Formula  Symmetry  Case  Theory  Remark  Lattice thermal conductivity at 200 K [W/(m K)]  Lattice thermal conductivity at 400 K [W/(m K)]  Lattice thermal conductivity at 600 K [W/(m K)]
boron nitride (BN)  F-43m  Al_i center, charge +1, no free-carrier scattering, 1e20 defects/cm³  HSE06 (partly with r2SCAN force constants) + T-matrix and Boltzmann transport  the same calculation in r2SCAN missed its lab check on dopants that give free carriers; the defect's scattering is probably a little low; from a small supercell, whose images affect the defect strongly  350  216  197
wurtzite gallium nitride  -  Sb_Ga center, charge +1, 1 unpaired electron, no free-carrier scattering, 1e20 defects/cm³, averaged over directions  PBEsol (partly with r2SCAN force constants) + T-matrix and Boltzmann transport  the same calculation in r2SCAN missed its lab check on dopants that give free carriers; the defect's scattering is probably a little low; leaves out scattering by the defect's spin or reorientation  102  66.6  50.4